Computed values

r²SCAN gives Mg2 Nb1 Pt3 (space group P4/mmm, tetragonal) a plasma energy ħω_p of 5.89 eV, a Fermi velocity vF (rms) of 7.29 ×10⁵ m/s, a ρλ of 11.1 ×10⁻¹⁶ Ω m², a minimum unscreened plasma frequency of 5.80 eV, a maximum plasma frequency of 6.05 eV and a product of resistivity and electron mean free path along the most favourable axis of 10.5 ×10⁻¹⁶ Ω m².